PBE0-D3(BJ)//ωB97X-D3(BJ) run on gas-phase dissociative ionization e⁻ + MoCp2H → MoCp2⁺ + H + 2 e⁻ (remark: not checked against measurements) finished: 0 K thermochemical threshold energy = 8.38 eV
r2SCAN-D4//ωB97X-D3(BJ) run on gas-phase dissociative electron attachment e⁻ + SiMe3(NHSiMe3) → SiMe3⁻ + NHSiMe3 (remark: not checked against measurements) finished: 0 K thermochemical threshold energy = 3.94 eV
ωB97M-V//ωB97X-D3(BJ) run on the gas-phase dissociative electron attachment e⁻ + SH(OMe) → S(OMe)⁻ + H (remark: not checked against measurements) finished: 0 K thermochemical threshold energy = 1.59 eV
B2GP-PLYP-D3(BJ)//ωB97X-D3(BJ) run on the gas-phase dissociative electron attachment e⁻ + BH2(OiPr) → BH(OiPr) + H⁻ (remark: not checked against measurements) finished: 0 K thermochemical threshold energy = 3.84 eV